{"formula": "additional O atom in a-Ta50Si20N30", "case": "single cell, lowest-energy site, Ta neighbors at 2.09, 2.11, 2.15 and 2.20 Å", "xc": "DFT (r2SCAN)", "remark": "a most stable site has a host atom moved to another place, and a lower one may have been missed; a learned potential made the glass", "lowest of the three O vibrational frequencies with host atoms fixed [1/cm]": 390, "O vibrational frequency (host atoms fixed, middle of three modes) [1/cm]": 417, "vibration frequency of the stiffest of the three oxygen modes in a static host [1/cm]": 541}
{"formula": "atomic O on the N-terminated ε-TaN(10-11) surface", "case": "O adlayer at 4.8 at./nm² (4 at./cell), energetically preferred site of the most weakly held atom, rest of the layer still on the surface", "xc": "rev-vdW-DF2", "lowest of the three vibrational frequencies of O (host atoms fixed) [1/cm]": 337, "middle of the three vibrational frequencies of O (host atoms fixed) [1/cm]": 519, "highest of three vibrational eigenfrequencies with only the O atom free to move [1/cm]": 546}